Simulation summary

According to r2SCAN, a (001)-oriented surface of HfMoN in #129 has a work function of 3.0 eV.

According to r2SCAN, a (001)-oriented surface of Ca9Ge2S8 in #11 has a work function of 3.1 eV.

According to r2SCAN+rVV10, a (11-22)-oriented surface of Sc3Zr2Bi3 in #193 has a work function of 3.6 eV.

At the r2SCAN level, a (11-20)-oriented surface of Nb4CN3 in #187 shows a work function of 4.5 eV.

According to r2SCAN, a (011)-oriented surface of Cu7Se4 in #62 has a work function of 5.2 eV.

According to r2SCAN, the (100) surface of Ti2GeSi3 in C2 has a work function of 4.3 eV.

At the r2SCAN level, the (001) surface of VW4Ge3 in I4/mcm shows a work function of 4.3 eV.

According to r2SCAN, the (113) surface of Cu11As in P4/mmm has a work function of 4.8 eV.

According to r2SCAN, a (101)-oriented surface of Sm2FeRh5B2 in #127 has a work function of 3.2 eV.

At the r2SCAN level, a (121)-oriented surface of Hf2N in #58 shows a work function of 3.3 eV.

At the PBEsol level, the (116) surface of ThCr2Si2-type SrCo2Si2 in I4/mmm (no spin) shows a work function of 3.5 eV.

According to r2SCAN, a (10-10)-oriented surface of Be3TaN3 in #194 has a work function of 3.3 eV.

According to r2SCAN+rVV10, a (100)-oriented surface of PtSbAs in #61 has a work function of 5.0 eV.

According to r2SCAN, the (211) surface of TiNiCu2 in Pmmn (no spin) has a work function of 4.4 eV.

At the PBEsol level, the (010) surface of Ti4CuAu3 in Pmm2 shows a work function of 4.5 eV.

At the r2SCAN level, a (111)-oriented surface of Sc4Ir5Ga in #123 shows a work function of 4.1 eV.